Computed values

| formula | space group | system | method | remark | result |
|---|---|---|---|---|---|
| Ni2Al3 | P-3m1, #164 | Sc diffusion by exchange with a vacancy, on Al's site, paired with a vacancy of Al | r2SCAN | in the lowest pair an atom of Ni has filled the Al vacancy and left its own site empty | Bader charge on Sc in the most stable configuration 1.52 e; Sc magnetic moment in the lowest-energy configuration 0 μB; relaxation volume Ω_rel of the lowest-energy state -1.8 Å3; closest Sc-Ni contact in the lowest-energy structure 2.45 angstrom; closest Sc-Al contact in the lowest-energy structure 2.94 angstrom |
| wolfram | Pm-3n, #223 | Sc diffusion by exchange with a vacancy, on W's site, paired with a vacancy of W | r2SCAN | - | q_Bader(Sc) at the transition state 1.22 e; m_Sc at the TS 0 μB; transition-state relaxation volume -1.0 Å3; shortest Sc–W separation in the transition-state geometry 2.50 angstrom |